Zn<sub>8</sub>SeTe<sub>7</sub> (space group P3m1), ε<sub>biax</sub> = -3% in the (10-10) plane; DFT (r2SCAN); volume per atom 26.8 Å³ per atom
BaO4IBr (space group Aea2); DFT (PBEsol); ΔH<sub>f</sub> -1.00 eV/atom
Ba<sub>2</sub>SnF<sub>8</sub> (space group C2/m); DFT (r2SCAN); average bond length from Ba to its 8 closest atoms 2.694 angstrom
ScRhCuMg (space group F-43m); DFT (PBEsol); theoretical band-gap energy 0.00 eV
ScAu<sub>4</sub> (space group I4/m), uniaxial strain ∥ [110]: +2.4%, transverse dimensions constant; PET-OMat-S (machine-learned potential) (remark: without LO-TO splitting); highest optical phonon frequency at Γ 201 1/cm
K<sub>2</sub>LiScI<sub>6</sub> (space group I4/m); r²SCAN+D3(BJ)-ATM; ε<sub>∞</sub> (isotropic average) 3.864; directionally averaged long-wavelength refractive index 1.966; linear birefringence (e-ray index minus o-ray index) -0.027
SnSi<sub>2</sub> (space group I-4m2); DFT (r2SCAN); density 3.933 g/cm^3; average nearest-neighbour interatomic distance 2.493 angstrom; unit-cell edge length a 4.103 angstrom; unit-cell parameter c 17.54 angstrom; mean bond length between the Sn site and its 4 nearest neighbours 2.573 angstrom
TeS (space group P1), ε<sub>biax</sub> = -3% in the (001) plane; DFT (PBEsol); total energy per atom referenced to zero strain 4.540 meV atom⁻¹; average in-plane stress (tensile positive) -1.015 GPa
MgCdSe<sub>2</sub> (space group P-4m2), ε<sub>biax</sub> = +0.75% in the (100) plane; DFT (r2SCAN); static dielectric constant 8.2
NbPt (space group Amm2), uniaxial strain ∥ [001]: +1%, transverse dimensions constant; DFT (PBEsol); lowest optical-branch frequency at the BZ center (negative for an imaginary mode) 70.04 1/cm
Mg<sub>3</sub>ZnO<sub>4</sub> (space group P-6m2), under uniaxial strain of +2% in the [11-20] direction; rigid-ion Morse (force field); total energy per atom referenced to zero strain 0.673 meV atom⁻¹; stress along the uniaxial loading direction (positive for tension) 0.942 GPa
Cd2HgZnSTe3 (space group Amm2); DFT (PBEsol); ΔH<sub>f</sub> -0.33 eV/atom